Compound & System & Method & Remark & Result \\
\hline
gaseous BCl2(OtBu)⁻ & doublet, anion of: (tert-butoxy)dichloroborane & ωB97X-D3(BJ) & the ion is at best metastable & B Hirshfeld charge -0.04 e; per-atom Cl Hirshfeld charge -0.31 e; net Hirshfeld charge on the OtBu ligand -0.34 e; net Hirshfeld spin population at the B site 0.61; minimum Cl atomic spin population (Hirshfeld) 0.10; highest chlorine atomic spin population (Hirshfeld) 0.11 \\
gaseous BCl(AsH3)⁻ & doublet, rearranged, anion of: (arsine)chloroboron & ωB97X-D3(BJ) & - & B Hirshfeld charge -0.26 e; Cl Hirshfeld charge -0.31 e; net Hirshfeld spin population at the B site 0.67; net Hirshfeld spin population at the Cl site 0.11 \\
gaseous BMe(NMe3) & name: methyl(trimethylamine)boron & ωB97X-D3(BJ) & - & B Hirshfeld charge -0.23 e; Hirshfeld fragment charge of the CH3 ligand -0.13 e; Hirshfeld charge on the trimethylamine ligand 0.35 e \\
gaseous BH2Br & name: bromoborane & ωB97X-D3(BJ) & - & B Hirshfeld charge 0.15 e; per-atom H Hirshfeld charge -0.05 e; Br Hirshfeld charge -0.05 e \\
gaseous BMe2(NCO)⁺ & doublet, cation of: (isocyanato)dimethylborane & ωB97X-D3(BJ) & - & B Hirshfeld charge 0.33 e; charge per CH3 ligand (Hirshfeld) 0.25 e; Hirshfeld charge on the isocyanato ligand 0.18 e; net Hirshfeld spin population at the B site 0.15; Hirshfeld spin population of each methyl group bound to the central atom 0.32; Hirshfeld spin population on the isocyanato ligand 0.22 \\
gaseous BH3(SMe2)⁺ & doublet, cation of: (dimethyl sulfide)trihydridoboron & ωB97X-D3(BJ) & - & B Hirshfeld charge 0.09 e; min. Hirshfeld charge, single terminal H on central B -0.01 e; most positive charge from Hirshfeld population analysis for a terminal hydrogen attached to the boron centre 0.10 e; Hirshfeld charge on the dimethyl sulfide ligand 0.72 e; net Hirshfeld spin population at the B site 0.43; lowest Hirshfeld spin population among terminal H ligands on the B center 0.02 \\
gaseous BF(NH3)⁺ & doublet, cation of: amminefluoroboron & ωB97X-D3(BJ) & - & B Hirshfeld charge 0.41 e; F Hirshfeld charge -0.05 e; net charge on the ammine ligand from Hirshfeld population analysis 0.64 e; net Hirshfeld spin population at the B site 0.80; net Hirshfeld spin population at the F site 0.07; Hirshfeld ρ_spin(NH3) 0.13 \\
gaseous BH2(OMe)⁺ & doublet, cation of: methoxyborane & ωB97X-D3(BJ) & - & B Hirshfeld charge 0.39 e; stockholder (Hirshfeld) charge on each H atom attached solely to the central B 0.10 e; methoxo ligand charge (Hirshfeld) 0.41 e; net Hirshfeld spin population at the B site 0.13; Hirshfeld spin population on each terminal H atom bonded to the central B 0.19; Hirshfeld spin population of the methoxide ligand 0.48 \\
gaseous BCl(NMe2)⁺ & singlet, cation of: chloro(dimethylamido)boron & ωB97X-D3(BJ) & - & B Hirshfeld charge 0.42 e; Cl Hirshfeld charge 0.20 e; Hirshfeld group charge q(NMe₂) 0.38 e \\
gaseous BHF2⁺ & doublet, much stretched, cation of: difluoroborane & ωB97X-D3(BJ) & DFT may falsely share the charge between the ion's pieces & B Hirshfeld charge 0.66 e; H Hirshfeld charge 0.28 e; per-atom F Hirshfeld charge 0.03 e; net Hirshfeld spin population at the B site 0.22; net Hirshfeld spin population at the H site 0.58; Hirshfeld spin on each F 0.10 \\
gaseous BMeI & name: iodo(methyl)boron & ωB97X-D3(BJ) & - & B Hirshfeld charge 0.06 e; Hirshfeld fragment charge of the CH3 ligand -0.03 e; I Hirshfeld charge -0.03 e; net Hirshfeld spin population at the B site 0.72; net Hirshfeld spin population (α − β) on Me 0.12; net Hirshfeld spin population at the I site 0.16 \\
gaseous BOCl2 & name: dichlorooxoboron & ωB97X-D3(BJ) & - & B Hirshfeld charge 0.20 e; O Hirshfeld charge -0.12 e; per-atom Cl Hirshfeld charge -0.04 e; net Hirshfeld spin population at the B site 0.02; net Hirshfeld spin population at the O site 0.85; Hirshfeld spin on each Cl 0.06 \\
gaseous BH2(NMe2)⁺ & doublet, cation of: (dimethylamino)borane & ωB97X-D3(BJ) & - & B Hirshfeld charge 0.32 e; stockholder (Hirshfeld) charge on each H atom attached solely to the central B 0.00 e; Hirshfeld group charge q(NMe₂) 0.67 e; net Hirshfeld spin population at the B site 0.07; Hirshfeld spin population on each terminal H atom bonded to the central B 0.03; NMe2 Hirshfeld spin population 0.87 \\
gaseous B(CF3) & name: (trifluoromethyl)boron & ωB97X-D3(BJ) & - & B Hirshfeld charge 0.10 e; total Hirshfeld charge of the CF₃ fragment -0.10 e \\
gaseous B(allyl)Me2⁻ & doublet, anion of: (allyl)dimethylborane & ωB97X-D3(BJ) & the ion is at best metastable & B Hirshfeld charge 0.01 e; stockholder (Hirshfeld) charge of the coordinated allyl -0.56 e; charge per CH3 ligand (Hirshfeld) -0.22 e; net Hirshfeld spin population at the B site 0.05; Hirshfeld spin population on the allyl ligand 0.91; Hirshfeld spin population of each methyl group bound to the central atom 0.01 \\
gaseous BH(CO)⁺ & doublet, cation of: carbonylhydridoboron & ωB97X-D3(BJ) & - & B Hirshfeld charge 0.53 e; H Hirshfeld charge 0.08 e; Hirshfeld charge of the carbonyl ligand 0.39 e; net Hirshfeld spin population at the B site 0.53; net Hirshfeld spin population at the H site 0.02; sum of Hirshfeld spin populations on C and O of the carbonyl ligand 0.45 \\
gaseous BH3(NHMe2) & name: (dimethylamine)trihydridoboron & ωB97X-D3(BJ) & - & B Hirshfeld charge -0.09 e; stockholder (Hirshfeld) charge on each H atom attached solely to the central B -0.11 e; Hirshfeld charge on the dimethylamine ligand 0.41 e \\
gaseous BCl(NMe2)⁻ & singlet, anion of: chloro(dimethylamido)boron & ωB97X-D3(BJ) & - & B Hirshfeld charge -0.36 e; Cl Hirshfeld charge -0.34 e; Hirshfeld group charge q(NMe₂) -0.31 e \\
gaseous BH(OH)⁺ & singlet, cation of: hydrido(hydroxo)boron & ωB97X-D3(BJ) & - & B Hirshfeld charge 0.66 e; charge from Hirshfeld population analysis on the lone H bound to the central B 0.10 e; net Hirshfeld charge of the hydroxide ligand 0.24 e \\
gaseous B(SMe)3⁻ & doublet, anion of: tris(methanethiolato)borane & ωB97X-D3(BJ) & the ion is at best metastable & B Hirshfeld charge -0.14 e; least positive Hirshfeld charge on one methanethiolato ligand -0.29 e; most positive Hirshfeld charge on one methanethiolato ligand -0.28 e; net Hirshfeld spin population at the B site 0.52; lowest Hirshfeld spin population on one methanethiolato ligand 0.16; highest Hirshfeld spin population on one methanethiolato ligand 0.17 \\
gaseous BCl3(NCMe)⁺ & doublet, cation of: (acetonitrile)trichloroboron & ωB97X-D3(BJ) & - & B Hirshfeld charge 0.15 e; least positive Hirshfeld partial charge among the chlorine atoms -0.02 e; most positive stockholder (Hirshfeld) charge of any Cl atom 0.17 e; Hirshfeld charge on the acetonitrile ligand 0.53 e; net Hirshfeld spin population at the B site 0.02; minimum Cl atomic spin population (Hirshfeld) 0.00 \\
gaseous BHF⁻ & singlet, anion of: fluorohydridoboron & ωB97X-D3(BJ) & - & B Hirshfeld charge -0.54 e; H Hirshfeld charge -0.19 e; F Hirshfeld charge -0.27 e \\
gaseous B(AsH3) & name: (arsine)boron & ωB97X-D3(BJ) & - & B Hirshfeld charge -0.21 e; Hirshfeld charge on the arsine ligand 0.21 e; net Hirshfeld spin population at the B site 0.80; Hirshfeld spin population on the arsine ligand 0.20 \\
gaseous BH3(py)⁻ & doublet, anion of: trihydrido(pyridine)boron & ωB97X-D3(BJ) & - & B Hirshfeld charge -0.10 e; stockholder (Hirshfeld) charge on each H atom attached solely to the central B -0.14 e; Hirshfeld charge on the pyridine ligand -0.48 e; net Hirshfeld spin population at the B site 0.02; Hirshfeld spin population on each terminal H atom bonded to the central B 0; Hirshfeld spin population on the pyridine ligand 0.96 \\